Calculated properties

amorphous InGaZnO4, Ga atom (bonded to 4 O at 1.83 to 1.93 Å), defect-free, quenched sample 4
functional: r²SCAN with semicore states
remark: such values missed their lab check; a learned potential made the glass
quadrupole coupling C_Q of ⁷¹Ga: 21.2 MHz